Calculated properties

LAK predicts that molybdenum-site aluminum (Al(Mo)) in a sheet of molybdenum(IV) telluride (25% Al) (remark: doubtful: the cell isn't fully relaxed) has a total spin magnetic moment of the cell of 2.75 μB and a maximum local spin moment of 0.975 μB.

r2SCAN predicts that C substituting for N in Li3N (P6/mmm) (1 in 8) has a total spin magnetic moment of the cell of 1 μB and a maximum local spin moment of 0.387 μB.

WC predicts that tin-site bismuth (Bi(Sn)) in Ruddlesden-Popper dibarium stannate (1 in 5) has a total spin magnetic moment of the cell of 0.980 μB and a maximum local spin moment of 0.199 μB.

LDA gives oxygen-site phosphorus (P(O)) (next to 3 Zr) in monoclinic lead(II) zirconate (P2₁/c, #14) (1 in 24) a total spin magnetic moment of the cell of 1 μB and a maximum local spin moment of 0.395 μB.

PBEsol gives silver-site cadmium (Cd(Ag)) in tetragonal potassium tetrafluoroargentate (I4/mcm, #140) (1 in 4) a total spin magnetic moment of the cell of 1 μB and a maximum local spin moment of 0.233 μB.

HSEsol gives neutral lithium in an interstitial position (Liᵢ) in tetragonal Sc₂FeS₄ (I4₁/amd, #141) (28-atom cell) a total spin magnetic moment of the cell of 15 μB and a maximum local spin moment of 3.438 μB.

r2SCAN predicts that a neutral F interstitial in CsClF6 (R-3) (24-atom cell) has a total spin magnetic moment of the cell of 1 μB and a maximum local spin moment of 0.534 μB.

r2SCAN+rVV10 gives a neutral chlorine vacancy (V(Cl)) in monoclinic CoCNO₂H₅Cl₂ (C2/c, #15) (48-atom cell) a total spin magnetic moment of the cell of 11 μB and a maximum local spin moment of 2.522 μB.

rMS-RPBEl gives oxygen-site nitrogen (N(O)) (next to 1 Ga and 2 Ta) in orthorhombic gallium orthotantalate (Cmmm, #65) (1 in 16) a total spin magnetic moment of the cell of 1 μB and a maximum local spin moment of 0.537 μB.

PBEsol predicts that cadmium-site copper (Cu(Cd)) (site 2 of 2) in monoclinic CdZnO₂ (Cm, #8) (25% Cu) has a total spin magnetic moment of the cell of 1.031 μB and a maximum local spin moment of 0.552 μB.

r2SCAN predicts that zinc-site nickel (Ni(Zn)) (site 1 of 4) in monoclinic MgZn₇O₈ (C2/m, #12) (1 in 21) has a total spin magnetic moment of the cell of 2 μB and a maximum local spin moment of 1.656 μB.

r2SCAN gives vanadium-site lutetium (Lu(V)) in monazite-type lanthanum orthovanadate (1 in 4) a total spin magnetic moment of the cell of 2 μB and a maximum local spin moment of 0.923 μB.

optB88-vdW predicts that Cr substituting for V in tetragonal zircon BiVO4 (I41/amd) (1 in 6) has a total spin magnetic moment of the cell of 1 μB and a maximum local spin moment of 0.779 μB.

r2SCAN gives As substituting for Se (next to 1 Ge and 1 Si) in SnGe2SiSe8 (P-4) (1 in 16) a total spin magnetic moment of the cell of 1 μB and a maximum local spin moment of 0.400 μB.

r2SCAN predicts that zinc-site silver (Ag(Zn)) (site 2 of 2) in trigonal MgZn₂O₃ (P-3m1, #164) (1 in 16) has a total spin magnetic moment of the cell of 1 μB and a maximum local spin moment of 0.378 μB.

r2SCAN+rVV10 predicts that neutral oxygen in an interstitial position (Oᵢ) in trigonal TlGeVCl₆ (P312, #149) (27-atom cell) has a total spin magnetic moment of the cell of 4 μB and a maximum local spin moment of 1.640 μB.